Calculated properties

trigonal MgP2O6 (space group P-31m) / r2SCAN / electron effective mass m* 0.46 m₀
triclinic ZnInGaTe3S (space group P1) / PBEsol (remark: doubtful) / electron effective mass m* 0.21 m₀
monoclinic Pb5SnTe6 (space group C2/m) / PBEsol (remark: doubtful) / electron effective mass m* 0.12 m₀
Mg3ZrTi2N6 (space group C2/m) / r²SCAN+rVV10 (remark: doubtful) / electron effective mass m* 0.43 m₀